| Compound | Symmetry | Theory | Result |
|---|---|---|---|
| Cd₅S₄Se | Imm2 | RS-DDH | calculated smallest direct gap 2.035 eV |
| Cs2SrZnI2Br4 | I4/mmm | LDA+U | hole mass (harmonic mean over directions) 1.120 m_e |